DFT results

| Formula | Space group | System | expt. | Method | Result |
|---|---|---|---|---|---|
| Cr1 V5 | Cmmm, #65 | (130) face | - | r2SCAN+rVV10 | surface energy γ 2.84 J m-2 |
| Ag1 Al1 Te4 Zn2 | I-42m, #121 | (110) face | - | r2SCAN+rVV10 | surface energy γ 0.44 J m-2 |
| rock-salt lead telluride | - | - | smallest direct gap 0.32 eV (rocksalt, 300 K), density 8.219 g/cm³ (NaCl-type) | HSE06+D3 | computed E_g (direct) 1.02 eV; density 8.53 g/cm^3; E_compound − E_competing phases -241 meV per atom |
| cubic perovskite strontium metasilicate | - | - | - | DFT-r2SCAN | electron density-of-states effective mass 0.34 m₀; hole density-of-states effective mass 4.28 m₀; closest approach in energy of the next band to the lowest conduction band in the vicinity of the CBM 2.62 eV; minimum directional electron effective mass 0.34 m₀; m*_e along the heaviest axis 0.34 m₀; abs(E_c↑ − E_c↓) 0.00 eV |
| Be1 Cd3 S4 | Pmn21, #31 | temperature: 300 | - | DFT-r2SCAN | lattice thermal conductivity along the c axis at 300 K (BTE, r2SCAN) 6.00 W/m-K |
| AgCdGaTe3 | I-42d | temperature: 300 | - | Boltzmann equation in r2SCAN | average κ_L at 300 K (BTE, r2SCAN) 1.74 W/m-K; minimum over directions of the lattice thermal conductivity κ_l at 300 K from r2SCAN Boltzmann transport 1.64 W/m-K; anisotropy factor κ_lat(max)/κ_lat(min) at T = 300 K from the BTE with the r2SCAN meta-GGA 1.09; mode-averaged phonon linewidth normalized by frequency at 300 K with the r2SCAN meta-GGA 3.1 %; proportion of the phonon thermal conductivity due to interband tunnelling at 300 K in r2SCAN 7.70 % |
| Bi2(SO4)3 | C2/c | - | Bi2(SO4)3 (phase not stated): formation enthalpy -2544.3 kJ/mol, or -1.5512 eV/atom (298 K) | DFT-HSE06 | formation energy per atom -1.39 eV atom⁻¹ |
| Dy1 Sn1 Zr1 | P4/nmm, #129 | (001) face | - | DFT-r2SCAN | surface energy γ 0.74 J m-2 |
| dilead molybdate | C2/m, #12 | - | - | G0W0 from r2SCAN, with spin-orbit coupling where it matters, averaged at 300 K, over all directions | average hole effective mass (G0W0) 2.51 m₀ |
| Ba5 Nb2 O11 | C2/c, #15 | (001) face | - | r2SCAN+rVV10 | surface energy γ 0.79 J m-2 |
| Al1 Hf3 N2 | P63/mmc, #194 | - | - | the Boltzmann equation for a metal (on r2SCAN's electron-phonon coupling, with PBEsol's spin-orbit correction) | conduction-electron mean free path at 300 K calculated with r2SCAN plus any correction for spin-orbit interaction 5.2 nm; intrinsic (phonon-limited) resistivity ρ_e-ph at T = 300 K (r²SCAN plus SOC correction, if any) 54.30 micro-ohm cm; r2SCAN resistivity of a square wire of width 8 nm at 300 K, including any spin-orbit correction 67.2 micro-ohm cm; Drude scattering time τ at 300 K 11.86 fs; resistivity anisotropy ρ_max/ρ_min (r2SCAN, with any spin-orbit correction) 1.41; electrical resistivity due to phonon scattering at 300 K in the direction of highest conductivity (r²SCAN plus any spin-orbit coupling correction) 49.00 micro-ohm cm |
| Ho1 Pt1 Si1 | Pnma, #62 | - | - | DFT-PBEsol | electrical resistivity of a square nanowire 8 nm wide at 300 K 33.7 micro-ohm cm |
| As1 Cd1 In1 S1 | R3m, #160 | - | - | r2SCAN+rVV10 | K_0 61 GPa |
| Al2 Ge1 S1 | I-42d, #122 | - | - | DFT-HSE06 | computed electronic band gap 1.77 eV |
| As4 Ba1 Pd8 | I4/m, #87 | - | - | DFT-r2SCAN | density 8.80 g/cm^3; E_compound − E_competing phases 13 meV per atom; atomization energy per atom 4.13 eV atom⁻¹; total density of states (TDOS) at E_F 0.41 per eV per atom |
| ZrS3 | P21/m | - | - | r2SCAN+D4 | K_0 39 GPa |